Simulation summary

Q: What does HSE06+D3(BJ) give for an O vacancy with added F near the interface of amorphous Al2O3 on monolayer WSe2 (1.7 Å into the amorphous Al2O3 from interface 1) (remark: one site in one model; not checked against measurements)?
A: The binding energy (positive if bound) relative to interstitial F 4.1 Å into the amorphous Al2O3 (Fermi level at mid-gap of monolayer WSe2) is 2.47 eV.